{"compound": "4H-SiC", "space_group": "P63mc, #186", "system": "arsenic atom occupying a silicon lattice site adjacent to a carbon self-interstitial, 4H polytype, charge 0, spin 1/2, on the hexagonal site of Si, about Cs symmetry, nucleus: C with 1 C at 1.40 Å and 3 Si at 1.83 to 1.88 Å, 1.4 Å from the atom with the most spin", "method": "PBEsol on HSE06 geometries", "A_iso(¹³C) [MHz]": -3.67, "axial component b of the carbon-13 hyperfine tensor (A∥ = a + 2b) [MHz]": 12.1, "Voronoi spin population of the atom [electrons]": 0.129}
{"compound": "C", "space_group": "Fd-3m", "system": "Al on C's site, charge 0, spin 1/2, about C3v symmetry, nucleus: C with 3 C at 1.49 to 1.50 Å and 1 Al at 1.84 Å, with the most spin", "method": "r²SCAN on HSE06 geometries", "remark": "in a test radical the isotropic part was over 25% off the all-electron value", "A_iso(¹³C) [MHz]": 45.4, "axial component b of the carbon-13 hyperfine tensor (A∥ = a + 2b) [MHz]": 34.4}